When Si_Ga point defect close to the interface of amorphous SiO2 on amorphous InGaZnO4 (6.2 Å into the amorphous InGaZnO4 from interface 2, at a site bonded to 5 O) is calculated with HSE06 hybrid DFT (remark: one site in one model; shallow levels aren't counted), the most stable charge state over the full E_F range of the a-InGaZnO4 bandgap is 1 e.

When polar orthorhombic (Pca21) ZrO2 with Y on 12.5% of the cation sites and W on 6.25% of the cation sites (stress-free, one quasi-random Zr26Y4W2O64 cell, uniform polarization reversal with the polar and spacer layers swapping roles) is calculated with DFT (PBEsol) (remark: not checked against measurements), the energy barrier for polarization reversal is 22.2 meV per formula unit, the E_reversed − E_initial (dopants fixed in place) is 3.1 meV per formula unit and the spontaneous polarization P_s (half the switched charge along c) is 48.8 μC cm⁻².

When gaseous ScCp(SiH3) (name: (cyclopentadienyl)(silyl)scandium) is calculated with ωB97M-V//ωB97X-D3(BJ) (remark: not checked against measurements), the adiabatic IP is 6.09 eV.

When an O atom (neighbours Zn at 1.93 Å (which has 4 O), Zn at 2.10 Å (4 O), In at 2.13 Å (5 O), In at 2.42 Å (4 O); 3.05 Å from the defect) at an O vacancy with one H 2.5 Å away (charge -1; as H on metal; the missing O was bonded to 2 In and 2 Zn; the metals nearest to the vacant site are In at 1.6 Å, In at 1.9 Å, In at 2.5 Å, Zn at 2.5 Å and Zn at 2.8 Å) in amorphous phase of In-Ga-Zn-O with 5:1:6 cation stoichiometry is calculated with LAK ΔSCF on r2SCAN geometries (remark: not checked against measurements; a learned potential made the glass; it may ionize in a larger cell; metals trap two of the electrons, and in HSE06 such forms are almost never as stable as charge +1; includes a lasting rearrangement of the glass; without the cell's charged background, about 0.2 eV higher per unit of positive charge), the O 1s XPS binding energy shift vs. the mean over O atoms in the defect-free film is -0.52 eV.

We ran r2SCAN+rVV10 on the band of the rock of CH2 bonded to C and Ru (mixed with the bend of CH bonded to two C, Pt and Ru; twist of CH2 bonded to C and Ru; the higher in wavenumber of 2 such; one mode per cell) at the reacting site after the step Pt(MeCp)Me3 → C9H15Pt* + H* (Pt(MeCp)Me3 dissociates at a C-H bond of the ring's methyl) on Ru(0001) with no preadsorbed species (1.0 nm² cell) (remark: the product may have lower forms) and found that its contribution of the assigned motion to the band is 36 %.

We ran rev-vdW-DF2 on the band of the umbrella of CH3 bonded to N (6 modes per cell) at the reacting site after the step O-H* + Hf(NMe2)4 → O-Hf(NMe2)3* + HNMe2 on Si0.5Ge0.5(100) with OH on the Si atom and H on the Ge atom of every dimer, alternating sides along the row (1.2 nm² cell) (remark: not checked against measurements; one random arrangement of the alloy; the product may have lower forms) and found that its I_IR per cell (E ⊥ surface) is 3.1 km/mol.

When an O atom (bonded to 1 Si at 1.59 Å and 1 Zr at 1.98 Å with an angle of 170°; 2.4 Å from the defect's centre; 0.1 Å into the amorphous SiO2 from the SiO2/Hf0.5Zr0.5O2 interface nearest the channel's lower face) at interstitial H (charge -1; 1.6 Å into the amorphous Hf0.5Zr0.5O2 from the SiO2/Hf0.5Zr0.5O2 interface nearest the channel's lower face) in a stack of film of Hf0.5Zr0.5O2 on SiO2-covered Si(001) is calculated with PBEsol ΔSCF on HSE06 geometries (remark: atoms' shifts narrowly missed their lab check; one small model of the interface; includes a wider rearrangement of the stack; without the defect, a final state kept from drawing electrons into an empty level), the change in the same atom's O 1s binding energy on introducing the defect is -0.26 eV, the O 1s binding-energy shift excluding final-state screening, vs. the same atom with no defect is -0.15 eV and the final-state contribution to the O 1s core-level shift relative to the same atom without the defect is -0.11 eV.

We ran r2SCAN meta-GGA on the point defect Pt(Ta) in Ta5N6 (P6_3/mcm) (the lowest of the inequivalent sites) and found that its partial charge on platinum from Bader analysis is 0.04 e, its Pt site moment, m(Pt) is 0 μB, its V_rel is 10.3 Å^3 and its closest Pt-N contact is 1.93 Å.